First-principles data

* BaAl(BO3)F2 (P-62c), gap: HSE06: the Bethe-Salpeter equation (on r²SCAN's bands) BSE binding energy of the lowest singlet exciton 1.550 eV, energy separation from S1 to the first bright excitonic state 659 meV, total oscillator strength per unit volume of the lowest-energy bright exciton 4.65 per nm³, f_osc (first bright exciton, optimal polarization) 7.0 per nm³, exciton singlet–triplet splitting 177.1 meV